First-principles data

When WTi3C4 in C2/m is calculated with rev-vdW-DF2, the volume is 10.1 Å³ per atom. We ran DFT-r2SCAN on the (110) surface of Hf2CN in P4/mmm (6.9 Å film) and found that its work function is 2.77 eV. We ran DFT-PBE on a freestanding sheet of ZrMo$_2$O$_8$ and found that its ionization potential is 8.80 eV. We ran DFT-PBE on Sr2SnTiO6 in P4mm and found that its highest zone-centre vibration of the computed cell is 763.6 cm⁻¹. We ran revPBE on Te$_{11}$Se (001) in C2, #5 (film thickness 5.9 Å) (remark: doubtful: it includes the strain energy of another functional's geometry) and found that its surface energy is 0.13 J/m². When a freestanding sheet of In$_4$AlGa$_3$Se$_4$Te$_4$ is calculated with DFT-PBE, the energy of formation is -0.41 eV per atom. We ran DFT-PBEsol on the (11-20) surface of GaAlPSb in P3m1 (8.2 Å film) and found that its electron affinity is 3.90 eV. We ran PET-OMat-S (machine-learned potential) on a neutral Si-on-C antisite ($\mathrm{Si_{C}}$) (site 3 of 3) in Si$_2$CGe in Cm, #8 (relative to the pure elements, supercell of 24 atoms) and found that its defect formation energy is 0.29 eV. When a (100) film of RbC2N3 (about 9 Å thick, with As for the outermost N) is calculated with PBE0@PBE, the electron affinity is 1.59 eV. When MoP2 in C2/m is calculated with DFT-PBEsol, the energy of formation is -0.62 eV per atom. When the (110) surface of HInO2 in Pmn21 (13.6 Å film) is calculated with revPBE+D3(BJ) (remark: doubtful: it includes the strain energy of another functional's geometry), the surface energy is 1.25 J/m². When Sb2S3 in C2/m is calculated with PBE+D3(BJ), the energy of formation is -0.35 eV per atom. Experiment gives Sb2S3 (antimonite, Pnma) a formation enthalpy of -34.656 kcal/mol, or -0.30057 eV/atom (298 K). We ran DFT-PBE on YNi$_2$B$_2$C (100) in I4/mmm, #139 (film thickness 7.1 Å) and found that its mean distance to the nearest neighbour is 1.835 Å, its distance between the film's outermost nuclei is 5.497 Å and its shortest distance between two atoms is 1.458 Å. When a (001) surface slab of CrO$_2$ (≈7 Å thick, O → S substitution at the outermost O sites) is calculated with DFT-r2SCAN, the density of states within about 0.2 eV of the Fermi level is 0.283 states/eV per atom, the spin polarisation near the Fermi level is 99.76 % and the largest spin moment on one atom is 2.780 μB. We ran DFT-PBE on CoFe (11$\bar{2}$0) in R$\bar{3}$m, #166 (film thickness 6.3 Å) and found that its density of states within about 0.2 eV of the Fermi level is 1.276 states/eV per atom, its spin polarisation near the Fermi level is -74.44 % and its largest spin moment on one atom is 2.919 μB. We ran WC on V$_6$As$_5$P in P$\bar{6}$2m, #189 and found that its theoretical band gap is 0.00 eV.